The reaction N-H* + WF6 → N-WF5* + HF (first ligand exchange) on AlN(10-10) passivated with NH2 on Al and H on N, one on each top-layer atom (0.93 nm² cell) was studied in r2SCAN+rVV10 (remark: other bonds change too), where its TS distance between the W and N atoms that become bonded equals 1.85 Å, its TS bond length of the N–H bond that is cleaved equals 1.24 Å, its TS bond length of the W–F bond that is cleaved equals 2.36 Å and its lower bound on the imaginary frequency of the transition state equals 731 cm-1.